[GGA-PBEsol] hexagonal B4FeTa [P6/mmm]: formation energy = -0.48 eV/atom
[rVV10] tetragonal MgTi(101) surface [P4/nmm], d_slab = 16.4 Å: density of states within about 0.2 eV of the Fermi level = 0.826 states/eV per atom
[GGA-PBEsol] Ba3Pd2Ga2 [Immm], (100) surface, 6.5 Å film: theoretical band gap = 0.00 eV
[GGA-PBEsol] tetragonal Ag3Cu3Sn2 [P4mm], Sn-site Al (next to 4 Ag and 8 Cu), 1 of 8 replaced: substitution energy = -0.52 eV
[HSE06 hybrid DFT] rhombohedral Ca4MgSe5 [R-3m], neutral Ca-site vacancy (site 1 of 2), 30-atom simulation cell, with respect to the elemental phases (remark: doubtful: it includes the strain energy of another functional's geometry): formation energy = 7.68 eV
[r2SCAN+rVV10] Cd4HgS4Se [Cm], (010) surface, 6.2 Å film: ionization potential = 5.96 eV
[HSE06 hybrid DFT] tetragonal Fe4Si2Zr(001) surface [P42/mnm], d_slab = 7.3 Å: theoretical band gap = 0.00 eV
[r2SCAN+rVV10] Zr3O [P6322], Cr substituting for Zr, 1 in 18: density of states within about 0.4 eV of the Fermi level = 0.632 states/eV per atom, spin polarisation near the Fermi level = 5.07 %, net spin moment of the cell = 2.786 μB, largest spin moment on one atom = 3.424 μB
[TASK] rhombohedral O3SnZr [R-3], sheet, layer count 3: electron effective mass = 1.90 m_e
[GGA-PBEsol] trigonal Al2C2HfTi3 [P3m1], neutral Ti-site vacancy (site 1 of 3), 32-atom simulation cell, with respect to the elemental phases: formation energy = 6.10 eV
[HSE06 hybrid DFT] rhombohedral HfN4SrZr2 [R3m], Zr-site Ti (site 2 of 2), 1 of 8 replaced (remark: doubtful: it includes the strain energy of another functional's geometry): substitution energy = 0.73 eV
[GGA-PBEsol] barium aluminum sulfide, (100) film, slab thickness of about 8 Å, indexed in the ordered cell, S atoms nearest the surface replaced with O: mean distance to the nearest neighbour = 2.122 Å, height between the outermost atoms = 5.503 Å, distance from a replaced site to the nearest atom of the rest of the film = 1.784 Å